| compound | space group | case | theory | remark | result |
|---|---|---|---|---|---|
| gaseous Zn(NC4H8) | - | name: (pyrrolidino)zinc | ωB97M-V//ωB97X-D3(BJ) | not checked against measurements | EA (adiabatic) 1.43 eV |
| wurtzite AlN with Mg on 6.25% of the cation sites and Mo on 2.08% of the cation sites | - | stress-free, one quasi-random Al44Mg3MoN48 cell | PBEsol | not checked against measurements | lattice parameter a 3.138 Å; lattice parameter c 4.994 Å |
| cubic scandium sesquioxide | - | Mo_Sc center, on the 8a site with 6 O neighbours at a mean 2.12 Å | DD-RSH-CAM | less sure for a partly filled d or f shell; the host's gap may be too wide | transition level ε(2+/3+) measured from the VBM 2.32 eV; transition level ε(2+/3+) measured down from the CBM 4.96 eV; transition level ε(+/2+) measured from the VBM 3.09 eV; transition level ε(+/2+) measured down from the CBM 4.18 eV; transition level ε(0/+) measured from the VBM 3.83 eV; transition level ε(0/+) measured down from the CBM 3.44 eV |
| gaseous ReO2(NH2) | - | name: amidodioxorhenium | ωB97M-V//ωB97X-D3(BJ) | - | change in cation energy upon geometry optimization from the neutral structure -0.09 eV; change in anion energy upon geometry optimization from the neutral structure -0.68 eV |
| gaseous W(CO)3(NH3)⁻ | - | doublet, anion of: amminetricarbonyltungsten | ωB97X-D3(BJ) | - | max. bond angle C-W-N 172 deg |
| a-InGaZnO (In:Ga:Zn = 2:1:2) | - | In atom (bonded to 5 O; to 6 O without the defect; 2.60 Å from the defect) at an O vacancy holding two H (charge +2; as one H on metal and a hydroxyl; the missing O was bonded to 2 In, 1 Ga and 1 Zn; nearest metals Zn at 1.9 Å, In at 2.2 Å, Ga at 2.4 Å, In at 2.6 Å and Zn at 3.2 Å) | r²SCAN | not checked against measurements; a learned potential made the glass; without the cell's charged background, about 0.2 eV higher per unit of positive charge; with the core hole its sign may differ | In 1s binding energy shift in the initial-state approximation, relative to the In mean in the pristine film 0.28 eV; In 1s binding energy shift in the initial-state approximation, relative to the same atom without the defect 0.55 eV |
| the aqueous reaction NH2OH + Ge(OH)2(SiH3)2 → Ge(OH)2(ONH2)(SiH3) + SiH4 | - | undissociated molecules at 1 mol/L in pure water, no explicit solvent | r2SCAN-D4/SMD//B3LYP-D4 | checked against only a few measurements | G(products) − G(reactants) at 25 °C -33.5 kJ mol⁻¹ |
| low-density non-crystalline InGaZnO₄ (mass density 4.75 g/cm³) | - | O atom (bonded to 1 In and 2 Zn; to 2 In and 2 Zn without the defect; 2.21 Å from the defect) at interstitial H (charge -1; as a hydroxyl; nearest metals In at 2.5 Å, Zn at 2.6 Å, In at 2.8 Å, Zn at 2.8 Å and Zn at 2.8 Å) | LAK on r2SCAN geometries | such values missed their lab check; a learned potential made the glass; metals trap two of the electrons, and in HSE06 such forms are almost never as stable as charge +1; includes a lasting rearrangement of the glass | ¹⁷O C_Q -3.33 MHz |
| selenium ad-atom on a single freestanding sheet of 2H-phase WS₂ | - | - | rev-vdW-DF2 | not checked against measurements | binding energy of the free neutral atom to the sheet (positive if bound) 1.48 eV |
| cubic yttrium sesquioxide | - | Cu_Y center, on the 8a site with 6 O neighbours at a mean 2.28 Å | r2SCAN with HSE06 band edges | less sure for a partly filled d or f shell; the host's gap may be too narrow; this method missed its lab check | transition level ε(0/+) measured from the VBM 0.92 eV; transition level ε(0/+) measured down from the CBM 4.74 eV; transition level ε(-/0) measured from the VBM 2.17 eV; transition level ε(-/0) measured down from the CBM 3.48 eV; transition level ε(2-/-) measured from the VBM 3.33 eV; transition level ε(2-/-) measured down from the CBM 2.32 eV |
| wurtzite GaN | P63mc | B on Ga's site, charge 0, C3v symmetry, atom: the defect's B, with 4 N as neighbours | r²SCAN | - | maximum eigenvalue of the atom's 3×3 on-site Hessian block (all other atoms frozen) 16.0 eV/Å²; self-force constant along the middle principal axis with the rest of the lattice frozen 15.4 eV/Å²; lowest eigenvalue of the single-atom Hessian (all other atoms frozen) 15.1 eV/Å² |
| lone Cu adatom on an Mn-doped Cu(111) surface (1/4 of top-layer sites substituted) | - | - | transition-state theory on PBEsol | not checked against measurements; the added element's arrangement is assumed | hopping rate per path in the easiest direction at 25 °C 1.2e+08 s⁻¹; hopping rate per path in the easiest direction at 100 °C 8.4e+08 s⁻¹; hopping rate per path in the easiest direction at 250 °C 8e+09 s⁻¹; hopping rate per path in the easiest direction at 400 °C 2.8e+10 s⁻¹ |
| α-tin(II) oxide | #129 | Auᵢ center | DD-RSH-CAM | - | shortest Au–Sn bond length, q = +1 2.54 Å |
| HfAl | Cmcm | Hf vacancy | LAK + defect scattering theory | not checked against measurements | isotropic average of the dilute-limit defect resistivity per at.% 41.7 μΩ cm per at.% |
| aniline adsorbed on clean Co(0001) | - | coverage 1.19 per nm², intact | rev-vdW-DF2 | - | minimum C-Co distance between adsorbate C and surface Co 2.02 Å |
| gaseous RhMe | - | name: methylrhodium | ωB97M-V//ωB97X-D3(BJ) | a ground state's spin is unsure | spin multiplicity of the ground state 3 |
| single Ca impurity atom in fluorosilicate glass (FSG) (SiOF) with 7% F | - | charge +2, Fermi level at mid-gap, mean over cells' lowest sites | HSE06 on r2SCAN geometries | not checked against measurements; the glass is a bond-switching model | solution energy with a gas-phase Ca atom as reference -4.13 eV |
| (Lu, Nb) co-doped monoclinic ZrO₂ (P21/c) with 12.5% Lu and 12.5% Nb on the cation sites | - | stress-free, one quasi-random Zr24Lu4Nb4O64 cell | r2SCAN+rVV10 | - | average dynamical charge of Lu, Born (transverse) 3.87 e; average dynamical charge of Zr, Born (transverse) 5.34 e; average dynamical charge of Nb, Born (transverse) 6.30 e; average dynamical charge of O, Born (transverse) -2.64 e |
| PdSn4 | Ccce | r2SCAN structure, axes c < a < b | r2SCAN + spin-orbit coupling + Boltzmann transport with a constant mean free path | not checked against measurements | orbital MR (B ⊥ I, Bλ = 100 T nm, three-axis average) 5.5 %; orbital MR (B ⊥ I, Bλ = 1000 T nm, three-axis average) 140 %; three-axis-averaged longitudinal orbital magnetoresistance at Bλ = 100 T·nm 2.1 %; three-axis-averaged longitudinal orbital magnetoresistance at Bλ = 1000 T·nm 29 % |
| gas-phase reaction Al(CH3CH(CH2)CH3)2(hfac) → Al(CH3CH(CH2)CH3)(hfac)(CH3) + CH3CHCH2 | - | hfac: hexafluoroacetylacetonate | transition-state theory on ωB97M-V//PBE0-D3(BJ) with Lindemann falloff | this method missed its lab check on main-group rates | log10 of the rate constant in s⁻¹ at 300 °C in 100 Pa of N₂ -7.5 |
| bilayer of WSSe (Se-W-S from the bottom) on MoSSe (S-Mo-Se from the bottom) in AbA AbA stacking | - | sites lettered from the bottom, anions in capitals, strained to a common lattice | HSE06-D3(BJ) on r2SCAN+rVV10 geometries | not checked against measurements | electrostatic potential step Δφ across the slab (vacuum above minus below) 46.5 mV |
| AlCl₃ on Al/Rh-terminated RhAl(110) | - | - | detailed balance with unit sticking on RPBE//rev-vdW-DF2 | the same calculation in rev-vdW-DF2 missed its lab check on binding energies | log10 of the rate constant for desorption in s⁻¹ at 200 °C 7.1; log10 of the rate constant for desorption in s⁻¹ at 300 °C 8.7; log10 of the rate constant for desorption in s⁻¹ at 400 °C 9.7 |
| a-Ta₂O₅ with a surface OH coverage of 4.7 per nm² | - | reaction O-H* + Ru(tmm)(CO)3 → O-Ru(CO)3(tmm·H)* (Ru(tmm)(CO)3 = tricarbonyl(trimethylenemethane)ruthenium) at a full inhibitor layer of aniline (bound by aniline + OH* → C6H6N* + H2O; 3.9 per nm²), less one molecule per cell,, 1.27 nm² cell, gas at 10 Pa | transition-state theory on HSE06-D3(BJ)//r2SCAN+rVV10 | not checked against measurements; one patch of a glass that a learned potential made; the slab has a lower form; with estimated vibrations | Arrhenius activation energy E_a with the adsorbed state as initial state, T = 250 °C 1.19 eV; log10 of the first-order rate constant for reaction of the adsorbed species, in s⁻¹, at 250 °C 0.8; log10 of the back-reaction rate constant in s⁻¹ at 250 °C 2.2; log10 of the forward turnover frequency in s⁻¹ at 250 °C, neglecting the reverse reaction -7.4 |
| c-diindium trioxide | - | V_In–F_O pair, charge -1, spin 1/2, on the In site with 6 O at a mean 2.19 Å, about C1 symmetry, nucleus: O with 4 In at 2.17 to 2.26 Å, 2.66 Å from the atom with the most spin | HSE06 | this charge is never the stable one | ¹⁷O HFC principal value A_ii (lowest in magnitude) -0.51 MHz; principal component of A(¹⁷O) with the second-largest magnitude -0.90 MHz; ¹⁷O A-tensor eigenvalue of largest magnitude -33.9 MHz; A_iso^core(¹⁷O) 9.27 MHz |
| bare (110)-oriented tungsten surface | - | surface W atom (bonded to 10 W, and to N of the adsorbate; 0.1 Å above the adsorbate-free surface's top heavy atom) beside intact adsorbed SiMe3(NMe2), coverage 0.88 per nm² | r2SCAN+rVV10 | - | minimum W–W bond length 2.74 Å; largest bond length d(W–W) 3.19 Å; r(W_surf–N_ads) 2.41 Å |
| elemental silicon | - | Fᵢ–B_Si pair, charge 0, atom: Si with 1 F at 1.77 Å, 1 B at 2.01 Å and 2 Si at 2.37 Å, 1.8 Å from the defect | PBEsol ΔSCF on r2SCAN geometries | such values missed their lab check; one k-point can split like atoms by about 0.3 eV; the frozen core may make Si's shifts 10 to 20% too large | Si 2p core-level binding energy shift from the defect-free crystal 1.09 eV |
| the gas-phase ion-pair formation e⁻ + P(OEt)2 → P(OEt)⁻ + OEt⁺ (rearranged) + e⁻ | - | - | PBE0-D3(BJ)//ωB97X-D3(BJ) | not checked against measurements | thermodynamic threshold energy at 0 K 9.19 eV |
| clean CoSi₂(111) surface with Si–Co–Si trilayer termination | - | N atom (bonded to 3 H, and to Si of the surface) of intact adsorbed NH3, coverage 0.91 per nm² | r2SCAN ΔSCF on r2SCAN+rVV10 geometries | not checked against measurements | work-function-corrected N 1s binding energy shift vs. N with 3 bonded H neighbours in NH₃ vapour (Φ of the adsorbate-free surface added) 1.05 eV; initial-state component of the N 1s XPS chemical shift with respect to N coordinated by 3 H in gaseous NH₃, after addition of the adsorbate-free substrate's work function 4.38 eV; relaxation contribution to the N 1s chemical shift relative to N bonded to 3 H in the free NH₃ molecule, after addition of the adsorbate-free substrate's work function -3.33 eV |
| Y-doped monoclinic HfO₂ (P21/c) with 6.25% of cation sites doped, charge-compensating O vacancies on 1.56% of O sites and uncompensated O vacancies on a further 3.12% | - | stress-free, one quasi-random Hf30Y2O61 cell | LDA | not checked against measurements | theoretical bandgap energy (counting any defect levels) 0.85 eV |
| gaseous AlH2(NH3)⁻ | - | singlet, in loosely held pieces, anion of: amminedihydridoaluminium | ωB97X-D3(BJ) | - | Hirshfeld charge on Al -0.41 e |
| an adlayer of SiCl on Si-terminated TiSi(210) (axes b < c < a) | - | 0.97 nm² cell | rev-vdW-DF2 | - | φ (coverage 10.3 nm⁻²) 5.47 eV; mean atoms-in-molecules (Bader) net charge per adsorbate at 10.3 per square nanometre -0.21 e; φ (coverage 12.3 nm⁻²) 5.38 eV; mean atoms-in-molecules (Bader) net charge per adsorbate at 12.3 per square nanometre -0.18 e |
| amorphous SiO_x (x = 1.5) in a supercell of composition Si₄₄O₆₆ | - | reaction Si-Si + HF → Si-F + H-Si of one molecule with one Si-Si bond, at one 2.33 Å bond picked as typical, with the attacked Si bonded to 1 O and 3 Si, and the leaving Si to 3 O and 1 Si at angles of 105°, 110° and 115° to the bond, at the transition state | r2SCAN+rVV10 | the glass is a bond-switching model; other bonds change too | Bader effective charge of the Si being attacked 1.05 e; partial charge (Bader) on the leaving Si 2.90 e; Bader charge on the F atom of the molecule -0.73 e; AIM charge on the hydrogen atom being transferred -0.43 e |